Relaxed structures from a DFT study of Os on In's site in In2O3 (Ia-3); on the In site with 6 O at a mean 2.18 Å

They can include metastable forms, forms that only their symmetry keeps from distorting, and reference structures, such as a clean host or a free molecule. Many lattices were held, and may come from another functional. Learned potentials proposed many of the starting structures, and made any amorphous part.

A supercell with the defect (63 In, 96 O and 1 Os atoms, charge +1, net moment 2 μB), relaxed in HSE06:
160
Lattice="0 -10.157 -10.157 0 -10.157 10.157 -10.157 0 10.157" pbc="T T T"
In -2.194 -10.168 -7.611
O -0.969 -11.585 -6.446
O -1.412 -8.812 -6.078
In -2.543 -12.359 -5.077
In 0 -5.078 -5.079
O -1.42 -13.894 -4.108
O -3.652 -8.814 -4.117
O -4.108 -11.577 -3.735
O -1.345 -11.131 -3.67
O -0.969 -6.499 -3.739
In 0.001 -12.703 -2.882
In -2.198 -15.244 -2.543
In -2.883 -10.157 -2.543
In -2.194 -5.079 -2.544
In -5.073 -12.705 -2.202
O -3.731 -14.272 -1.419
O -6.439 -11.136 -1.428
O -1.344 -9.185 -1.424
O -0.969 -13.844 -1.345
O -4.109 -8.74 -1.348
O -0.957 -3.646 -1.345
O -1.418 -16.636 -0.972
O -3.669 -11.506 -0.969
O -1.417 -6.414 -0.97
In -0.004 -15.246 0.007
In -2.541 -13.043 0.001
In -7.614 -12.344 -0.03
In -5.08 -10.158 -0.009
In 0 -10.157 0
In -2.538 -7.961 -0.004
In -5.078 -5.078 0
In -2.528 -2.873 -0.018
Os 0 0 0
O -1.344 -1.266 0.894
O -3.652 -16.576 0.978
O -1.421 -11.503 0.97
O -6.499 -8.813 0.958
O -3.654 -6.417 0.969
O -0.898 -19.002 1.3
O -4.12 -13.803 1.342
O -6.112 -11.57 1.346
O -8.906 -11.001 1.296
O -0.969 -8.732 1.342
O -4.098 -3.646 1.337
O -1.349 -14.27 1.417
O -3.74 -9.19 1.415
O -6.428 -6.052 1.423
O -1.347 -4.068 1.413
In -0.002 -12.697 2.195
In -5.073 -7.612 2.192
In -0.004 -2.542 2.191
In -2.886 -15.227 2.546
In -2.195 -10.155 2.537
In -7.275 -10.131 2.528
In -2.885 -5.07 2.536
In -5.092 -12.692 2.882
In -10.141 -7.634 2.88
In -0.001 -7.61 2.882
In -5.084 -2.543 2.885
O -1.339 -16.216 3.647
O -4.109 -16.652 3.737
O -6.424 -14.261 3.661
O -9.183 -13.806 3.73
O -0.972 -11.574 3.739
O -3.743 -11.126 3.652
O -8.809 -9.206 3.653
O -6.048 -8.73 3.731
O -4.105 -6.498 3.732
O -1.343 -6.038 3.652
O -6.425 -4.108 3.659
O -3.732 -0.976 3.655
O -3.662 -13.888 4.106
O -6.514 -11.491 4.097
O -1.419 -8.808 4.105
O -8.734 -6.431 4.106
O -3.66 -3.736 4.107
In -2.536 -17.429 5.072
In -5.076 -15.231 5.083
In -7.615 -13.04 5.085
In -2.545 -12.35 5.073
In -10.154 -10.165 5.081
In -5.078 -10.157 5.078
In -0.003 -10.149 5.076
In -7.612 -7.964 5.084
In -2.542 -7.274 5.072
In -5.081 -5.083 5.073
In 0 -5.078 5.078
In -7.621 -2.885 5.085
In -5.078 0 5.078
O -6.497 -16.578 6.05
O -1.423 -13.883 6.05
O -8.738 -11.506 6.051
O -3.643 -8.823 6.06
O -6.495 -6.426 6.051
O -6.052 -13.816 6.424
O -4.109 -11.584 6.426
O -9.185 -8.739 6.418
O -0.974 -6.507 6.427
O -6.048 -3.662 6.42
O -6.425 -19.338 6.502
O -3.732 -16.206 6.498
O -8.814 -14.276 6.505
O -1.348 -11.108 6.505
O -6.414 -9.188 6.505
O -3.733 -6.053 6.496
O -8.819 -4.098 6.51
In -5.073 -17.771 7.272
In -0.016 -12.68 7.277
In -5.065 -7.622 7.275
In -7.272 -15.244 7.62
In -7.962 -10.159 7.62
In -2.882 -10.183 7.629
In -7.271 -5.086 7.611
In -10.153 -17.772 7.966
In -5.085 -12.702 7.964
In -10.155 -7.617 7.961
O -8.809 -16.246 8.744
O -3.729 -14.262 8.734
O -6.418 -11.124 8.742
O -8.808 -6.044 8.74
O -6.059 -16.668 8.819
O -9.188 -11.582 8.815
O -4.045 -8.744 8.811
O -6.037 -6.511 8.815
O -1.251 -9.313 8.861
O -9.259 -1.312 8.857
O -6.503 -13.897 9.188
O -3.658 -11.501 9.199
O -8.736 -8.811 9.187
O -6.505 -3.738 9.179
O -8.813 -19.048 9.263
In -7.629 -17.441 10.175
In -7.619 -12.353 10.161
In -5.077 -10.156 10.166
In -2.543 -7.97 10.187
In -7.616 -7.271 10.156
In -10.153 -5.068 10.15
In -5.078 -5.079 10.157
O -8.74 -13.9 11.127
O -6.488 -8.808 11.126
O -8.739 -3.678 11.129
O -9.2 -16.668 11.502
O -6.048 -11.574 11.505
O -9.188 -6.47 11.502
O -8.813 -11.128 11.581
O -3.718 -9.178 11.585
O -6.426 -6.042 11.576
In -5.084 -7.609 12.359
In -7.963 -15.235 12.701
In -7.274 -10.157 12.7
In -7.959 -5.07 12.7
O -8.812 -9.183 13.827
O -9.189 -13.815 13.896
O -6.049 -8.737 13.892
O -6.505 -11.5 14.274
O -8.738 -6.42 14.265
In -7.614 -7.955 15.233
O -8.745 -11.502 16.236
O -9.188 -8.729 16.602
In -7.963 -10.146 17.768
